Simulation summary

## W3Ta (P4/mmm, #123)
DFT (PBEsol) results
elastic stiffness constant C13: 197.2 GPa
elastic stiffness constant C33: 495.7 GPa
elastic stiffness constant C44: 123.0 GPa
Poisson's ratio from the Hill-averaged bulk and shear moduli: 0.306
longitudinal sound velocity v_l (polycrystalline): 5.007 km/s
polycrystalline transverse sound velocity: 2.648 km/s

## Hf2PdIn (P4/mmm, #123)
HISS results
elastic stiffness constant C13: 107.7 GPa
elastic stiffness constant C33: 181.2 GPa
elastic stiffness constant C44: 55.77 GPa
Poisson's ratio from the Hill-averaged bulk and shear moduli: 0.359
longitudinal sound velocity v_l (polycrystalline): 3.796 km/s
polycrystalline transverse sound velocity: 1.782 km/s

## Ti2Pt2GaSb (I-42d, #122)
DFT (PBEsol) results
elastic stiffness constant C13: 124.1 GPa
elastic stiffness constant C33: 209.0 GPa
elastic stiffness constant C44: 72.87 GPa
Poisson's ratio from the Hill-averaged bulk and shear moduli: 0.330
longitudinal sound velocity v_l (polycrystalline): 4.779 km/s
polycrystalline transverse sound velocity: 2.410 km/s

## RhPt2Sn (P4/mmm, #123)
DFT (PBEsol) results
elastic stiffness constant C13: 176.9 GPa
elastic stiffness constant C33: 336.5 GPa
elastic stiffness constant C44: 104.6 GPa
Poisson's ratio from the Hill-averaged bulk and shear moduli: 0.320
longitudinal sound velocity v_l (polycrystalline): 4.706 km/s
polycrystalline transverse sound velocity: 2.422 km/s

## BaCaPtAl (R3m)
DFT (PBEsol) results
elastic stiffness constant C13: 12.60 GPa
elastic stiffness constant C33: 21.75 GPa
elastic stiffness constant C44: 4.75 GPa
direction-averaged Drude plasma frequency: 3.282 eV
in-plane Drude plasma frequency: 3.576 eV
free-carrier plasma energy in the c direction: 2.597 eV

## Na2ScO6Cl (R-3)
DFT (PBEsol) results
elastic stiffness constant C13: 80.43 GPa
elastic stiffness constant C33: 233.5 GPa
elastic stiffness constant C44: 75.87 GPa
Poisson's ratio from the Hill-averaged bulk and shear moduli: 0.260
longitudinal sound velocity v_l (polycrystalline): 8.148 km/s
polycrystalline transverse sound velocity: 4.642 km/s

## NaLuP2O6 (R3)
DFT (PBEsol) results
elastic stiffness constant C13: 16.84 GPa
elastic stiffness constant C33: 26.01 GPa
elastic stiffness constant C44: 11.56 GPa
Poisson's ratio from the Hill-averaged bulk and shear moduli: 0.280
longitudinal sound velocity v_l (polycrystalline): 3.392 km/s
polycrystalline transverse sound velocity: 1.876 km/s

## B4P2AsSb (P-4m2)
HSE06 hybrid DFT results
elastic stiffness constant C13: 71.66 GPa
elastic stiffness constant C33: 302.6 GPa
elastic stiffness constant C44: 155.2 GPa
Poisson's ratio from the Hill-averaged bulk and shear moduli: 0.145
Vickers hardness (empirical model): 20.75 GPa
longitudinal sound velocity v_l (polycrystalline): 8.437 km/s

## IrSb (P63/mmc)
r2SCAN meta-GGA results
elastic stiffness constant C13: 113.2 GPa
elastic stiffness constant C33: 356.5 GPa
elastic stiffness constant C44: 76.70 GPa
Poisson's ratio from the Hill-averaged bulk and shear moduli: 0.330
longitudinal sound velocity v_l (polycrystalline): 4.508 km/s
polycrystalline transverse sound velocity: 2.272 km/s

## TaPt (P4/mmm, #123)
DFT (PBEsol) results
elastic stiffness constant C13: 191.7 GPa
elastic stiffness constant C33: 463.9 GPa
elastic stiffness constant C44: 169.4 GPa
direction-averaged Drude plasma frequency: 6.575 eV
in-plane Drude plasma frequency: 6.740 eV
free-carrier plasma energy in the c direction: 6.234 eV

## TiSi3C4 (P3m1, #156)
DFT (PBEsol) results
elastic stiffness constant C13: 83.87 GPa
elastic stiffness constant C33: 450.2 GPa
elastic stiffness constant C44: 38.33 GPa
Poisson's ratio from the Hill-averaged bulk and shear moduli: 0.306
longitudinal sound velocity v_l (polycrystalline): 9.767 km/s
polycrystalline transverse sound velocity: 5.165 km/s

## LaCu2InO4 (P-3m1, #164)
DFT (PBEsol) results
elastic stiffness constant C13: 92.86 GPa
elastic stiffness constant C33: 244.4 GPa
elastic stiffness constant C44: 10.59 GPa
Poisson's ratio from the Hill-averaged bulk and shear moduli: 0.404
longitudinal sound velocity v_l (polycrystalline): 4.966 km/s
polycrystalline transverse sound velocity: 1.995 km/s

## WCuNi2 (I-4m2)
DFT (PBEsol) results
elastic stiffness constant C13: 222.8 GPa
elastic stiffness constant C33: 310.9 GPa
elastic stiffness constant C44: 136.8 GPa
Poisson's ratio from the Hill-averaged bulk and shear moduli: 0.376
longitudinal sound velocity v_l (polycrystalline): 5.192 km/s
polycrystalline transverse sound velocity: 2.311 km/s

## CsCaSb (P4/nmm, #129)
DFT (PBEsol) results
elastic stiffness constant C13: 12.74 GPa
elastic stiffness constant C33: 28.59 GPa
elastic stiffness constant C44: 6.09 GPa
Poisson's ratio from the Hill-averaged bulk and shear moduli: 0.281
longitudinal sound velocity v_l (polycrystalline): 2.839 km/s
polycrystalline transverse sound velocity: 1.567 km/s

## Al4PAs2Sb (R3m, #160)
DFT (PBEsol) results
elastic stiffness constant C13: 36.86 GPa
elastic stiffness constant C33: 136.3 GPa
elastic stiffness constant C44: 32.18 GPa
Poisson's ratio from the Hill-averaged bulk and shear moduli: 0.272
Vickers hardness (empirical model): 5.606 GPa
longitudinal sound velocity v_l (polycrystalline): 5.747 km/s

## TiNbPd2 (P4/mmm, #123)
HSE06 hybrid DFT results
elastic stiffness constant C13: 144.7 GPa
elastic stiffness constant C33: 294.9 GPa
elastic stiffness constant C44: 90.60 GPa
Poisson's ratio from the Hill-averaged bulk and shear moduli: 0.384